{"formula": "(100)-oriented InPtRhSc surface", "sg": "I-4m2, No. 119", "case": "8.5 Å thick film", "xc": "r2SCAN+D3(BJ)-ATM", "density of states within about 0.2 eV of the Fermi level [states/eV per atom]": 0.402}
{"formula": "(010)-oriented NNi2Sn2Sr2 surface", "sg": "C2/m, No. 12", "case": "6.2 Å thick film", "xc": "HSE06", "density of states within about 0.2 eV of the Fermi level [states/eV per atom]": 0.303}